DFT results

amorphous SiO2 with 4.1 OH per nm², band of the rock of CH2 bonded to C and N (mixed with the rock of CH3 bonded to C; rock of CH3 bonded to N; the higher in wavenumber of 2 such; 2 modes per cell) at the reacting site before the step O-H* + O-Hf(NEtMe)3* → (O)2Hf(NEtMe)2* + HNEtMe (earlier: Hf(NEtMe)4 binds at O-H and loses NEtMe as HNEtMe), 1.5 nm² cell
functional: DFT (PBEsol)
remark: not checked against measurements; one small patch, and a learned potential made the glass; rough, from few k-points
infrared intensity (per cell, summed over both in-plane directions): 17 km/mol

clean 2×1-reconstructed Si(001) surface, band of the bend of SiH bonded to C and two Si (mixed with the C-Si stretch of SiH2 bonded to C and Si; skeletal bend at C bonded to four Si; the 2nd highest in wavenumber of 3 such; one mode per cell) at the reacting site after the step Si2H6(g) → Si2H5* + H* (at the two atoms of one dimer (bare Si and bare C)), A_cell = 2.4 nm²
functional: r2SCAN+rVV10
remark: not checked against measurements; this method's intensities are noisy on Si and Ge, and weak ones by twofold or more; the product may have lower forms
infrared intensity (per cell, field normal to the surface): 1.7 km/mol